Calculated properties

- amorphous oxide of In and Zn in the atomic ratio 2:1, In atom (with a share of the trapped electrons; neighbours O at 2.13, 2.27, 2.28, 2.34 and 2.43 Å; nearest metal In at 2.88 Å; 1.66 Å from the defect) at an O vacancy (charge 0; the missing O was bonded to 3 In; nearest metals In at 1.3 Å, In at 1.7 Å, In at 3.4 Å, Zn at 3.5 Å and In at 3.5 Å): DFT (r2SCAN) (remark: such values missed their lab check, which had only other elements; a learned potential made the glass; the structure isn't a minimum in HSE06; it may ionize in a larger cell; includes a lasting rearrangement of the glass) quadrupole coupling C_Q of ¹¹⁵In -103 MHz, field-gradient asymmetry η 0.62
- reaction SiHCl3* → SiHCl2* + Cl* on Ni-terminated δ-Ni2Si(100) (axes b < a < c) precovered with 2.9 PF3 per nm², slab area 1.05 × 10⁻¹⁴ cm² per cell: rev-vdW-DF2 (remark: not checked against measurements; the layer rearranges into a higher form than its reference, and a lower one may exist; an adsorbed state may be short-lived; it may split as it lands) reaction energy (each species adsorbed separately) -0.71 eV
- unsupported 6-cation-layer (100) slab cleaved from ferroelectric o-HfO2 (Pca21), polar axis c, bare 1×2 supercell (51 Å²), 1 Ta_Hf and 1 N_O in the outermost cation layer: PBEsol on r2SCAN+rVV10 geometries (remark: not checked against measurements) solution energy (taking up monoclinic TaON and giving off monoclinic HfO2) -0.124 eV per Ta, change on doping in the vacuum-level step (face near the dopants minus far face) -0.25 eV
- initially bare Ge(100), with buckled dimers (p(2×2)), then modified (added HCl: 6.3 per nm²), recoil ejection of Cl from the surface, kick along the outward normal to the Cl atom, which has 1 Cl-Ge bond to the surface and is outermost, 1.28 nm² cell at 0 K, one trajectory after a recoil of 4.796 eV: r2SCAN molecular dynamics greatest force pulling the Cl back 2.44 eV/Å, rise of the Cl at the greatest force 0.60 Å, angle of its flight from the normal (as the Cl comes clear) 30 degrees, kinetic energy of its lateral motion (as the Cl comes clear) 0.15 eV, kinetic energy of the slab (as the Cl comes clear) 0.40 eV, largest displacement in the slab (as the Cl comes clear) 1.39 Å
- one Br atom on free-standing monolayer H-phase MoS2 with the closest cross-face pair of S vacancies: r2SCAN+rVV10 (remark: r2SCAN+rVV10 missed the one such barrier measured; bonds of the sheet break open; new bonds form within the sheet) energy relative to the free atom (at the transition state for passing through) 0.83 eV, energy relative to ½ Br2 (at the transition state for passing through) 1.98 eV, energy relative to an adatom on the pristine sheet (at the transition state for passing through) 1.54 eV
- alpha-aluminium oxide [R-3c], Os_Al center, charge +3, spin 1, about C1 symmetry, nucleus: Os with 6 O at 1.83 to 1.96 Å, part of the defect and with the most spin: PBEsol on HSE06 geometries (remark: transition-metal guests' couplings missed their lab check; the orbital term is left out, and may be large; the isotropic part lacks core polarization) axial ¹⁸⁹Os hyperfine coupling b (A∥ = a + 2b) 33.6 MHz
- low-cristobalite SiO2 (101) facet terminated by single silanols at 4.9/nm², C atom (in a molecule with no bond to the surface; bonded to O and Ru; one of 2 alike) of intact adsorbed RuCpEt(CO)2, coverage = 0.61/nm2: HSE06 ΔSCF on r2SCAN+rVV10 geometries (remark: not checked against measurements) core-level C 1s binding-energy shift (relative to C bonded to O and Ru in gaseous RuCpEt(CO)2) 0.24 eV
- zinc-blende GaP [F-43m], Ir on Ga's site, in its lowest form at each charge: hybrid DFT (HSE06) (remark: not checked against measurements) lowest principal value of the elastic dipole (positive if it expands the crystal) (charge +1, Fermi level at the valence band top) -3.8 eV, middle principal value of the elastic dipole (positive if it expands the crystal) (charge +1, Fermi level at the valence band top) -3.6 eV, highest principal value of the elastic dipole (positive if it expands the crystal) (charge +1, Fermi level at the valence band top) 2.6 eV